DFT results

Q: What does PBEsol (partly with r2SCAN force constants) + T-matrix and Boltzmann transport give for B_Ga in β-Ga₂O₃ [C2/m] (tetrahedral Ga site, neutral, B relaxed off the site, 1e20 defects/cm³) (remark: the same calculation in r2SCAN missed its lab check; the longest shear waves are probably too slow)?
A: The ⟨τph-def⁻¹⟩ at 1 THz (mass difference only) is 0.061 ns⁻¹.

Q: What does r2SCAN + T-matrix and Boltzmann transport give for Cd on Si's site in 4H-SiC [P63mc] (4H polytype, hexagonal (h) Si site, charge -2, no free-carrier scattering, 1e20 defects/cm³) (remark: this method missed its lab check on dopants that give free carriers)?
A: The ⟨τph-def⁻¹⟩ at 2 THz (mass difference only) is 0.82 ns⁻¹, the ⟨τph-def⁻¹⟩ at 3 THz (mass difference only) is 6.2 ns⁻¹, the ⟨τph-def⁻¹⟩ at 4 THz (mass difference only) is 40 ns⁻¹, the ⟨τph-def⁻¹⟩ at 6 THz (mass difference only) is 360 ns⁻¹, the ⟨τph-def⁻¹⟩ at 8 THz (mass difference only) is 83 ns⁻¹ and the ⟨τph-def⁻¹⟩ at 12 THz (mass difference only) is 64 ns⁻¹.

Q: What does r2SCAN + T-matrix and Boltzmann transport give for Zr on In's site in ZnInGaO4 [R3m] (ordered model, charge +1, no free-carrier scattering, 1e20 defects/cm³) (remark: this method missed its lab check on dopants that give free carriers; the change in the bonds probably reaches beyond the atoms calculated; the real, disordered material conducts heat much less well)?
A: The ⟨τph-def⁻¹⟩ at 0.5 THz (mass difference only) is 0.00065 ns⁻¹, the ⟨τph-def⁻¹⟩ at 1 THz (mass difference only) is 0.010 ns⁻¹, the ⟨τph-def⁻¹⟩ at 1.5 THz (mass difference only) is 0.056 ns⁻¹, the ⟨τph-def⁻¹⟩ at 2 THz (mass difference only) is 0.16 ns⁻¹, the ⟨τph-def⁻¹⟩ at 3 THz (mass difference only) is 13 ns⁻¹ and the ⟨τph-def⁻¹⟩ at 4 THz (mass difference only) is 4.1 ns⁻¹.

Q: What does r2SCAN + T-matrix and Boltzmann transport give for Li_C in diamond (C) (neutral, 3 unpaired electrons, 1e20 defects/cm³) (remark: this method missed its lab check; leaves out scattering by the defect's spin or reorientation; rough, as an atom is too loosely held to be harmonic)?
A: The ⟨τph-def⁻¹⟩ at 4 THz (mass difference only) is 0.0074 ns⁻¹, the ⟨τph-def⁻¹⟩ at 6 THz (mass difference only) is 0.038 ns⁻¹, the ⟨τph-def⁻¹⟩ at 8 THz (mass difference only) is 0.12 ns⁻¹, the ⟨τph-def⁻¹⟩ at 12 THz (mass difference only) is 0.66 ns⁻¹, the ⟨τph-def⁻¹⟩ at 16 THz (mass difference only) is 2.7 ns⁻¹ and the ⟨τph-def⁻¹⟩ at 24 THz (mass difference only) is 14 ns⁻¹.